Simulation summary

1. LuHfNb3W3O20 (space group Cmm2, orthorhombic), carriers: holes: HSE06 with spin-orbit coupling where it matters, averaged at 300 K, over all directions avg. m_h* at the HSE06 level 0.64 m₀
2. Ca2PbS3 (space group Cmcm, orthorhombic), carriers: both: HSE06 with spin-orbit coupling where it matters, averaged at 300 K avg. m_h* at the HSE06 level 0.19 m₀
3. BeAlB (space group F-43m): HSE06 with spin-orbit coupling where it matters, averaged at 300 K, over all directions avg. m_h* at the HSE06 level 0.31 m₀
4. Ga2S3 (gallium(III) sulfide) (space group R-3m, rhombohedral): HSE06 with spin-orbit coupling where it matters, averaged at 300 K, over all directions avg. m_h* at the HSE06 level 0.77 m₀
5. CsK2Sb (space group Fm-3m): HSE06 with spin-orbit coupling where it matters, averaged at 300 K avg. m_h* at the HSE06 level 1.04 m₀
6. Cd2Sn2Sb3As (space group C2): HSE06 with spin-orbit coupling where it matters, averaged at 300 K, over all directions avg. m_h* at the HSE06 level 0.27 m₀
7. Al2GeSe (space group Pmc21, orthorhombic): HSE06 with spin-orbit coupling where it matters, averaged at 300 K, over all directions avg. m_h* at the HSE06 level 0.41 m₀
8. Ag3Cr7O12 (space group P63/mcm), carriers: holes: HSE06 with spin-orbit coupling where it matters, averaged at 300 K, over all directions (remark: without spin-orbit coupling) avg. m_h* at the HSE06 level 8.80 m₀
9. TlBiSe2 (space group R-3m): HSE06 with spin-orbit coupling where it matters, averaged at 300 K avg. m_h* at the HSE06 level 0.18 m₀
10. AgGaOS (space group P21/c, monoclinic): HSE06 with spin-orbit coupling where it matters, averaged at 300 K, over all directions avg. m_h* at the HSE06 level 1.45 m₀
11. NaY2Mg2AsS4 (space group C2/m), carriers: holes: HSE06 with spin-orbit coupling where it matters, averaged at 300 K, over all directions avg. m_h* at the HSE06 level 0.48 m₀
12. CaGa2N2 (space group P-6m2, hexagonal): HSE06 with spin-orbit coupling where it matters, averaged at 300 K, over all directions avg. m_h* at the HSE06 level 0.41 m₀
13. HfSe2S (space group P21/m), carriers: both: HSE06 with spin-orbit coupling where it matters, averaged at 300 K avg. m_h* at the HSE06 level 1.47 m₀
14. Zn2SnP2Te (space group I-4m2, tetragonal): HSE06 with spin-orbit coupling where it matters, averaged at 300 K avg. m_h* at the HSE06 level 0.35 m₀
15. AlSiP (space group P3m1, trigonal): HSE06 with spin-orbit coupling where it matters, averaged at 300 K, over all directions avg. m_h* at the HSE06 level 0.58 m₀
16. WAs2Te2 (space group P3m1, trigonal): HSE06 with spin-orbit coupling where it matters, averaged at 300 K, over all directions avg. m_h* at the HSE06 level 0.48 m₀